At the r²SCAN+rVV10 level, substitutional nitrogen on the selenium site (site 2 of 2) in W3Se2Te4 (P3m1, trigonal) (1 in 8) shows a substitution energy of 1.50 eV.

According to PET-OMat-S (machine-learned potential), Ti4C3Bi (P63/mmc, hexagonal) has an elastic constant C44 of 51.40 GPa and a Poisson's ratio (Hill average) of 0.291.

According to DFT-HSE06, the Hf-Co-Pt compound HfCoPt2 (I4/mmm, tetragonal) has a net moment of 0.53 μB per atom.

At the BEEF-vdW level, actinium thallium selenide (AcTlSe2) (R-3m, rhombohedral) shows a calculated band gap of 2.01 eV.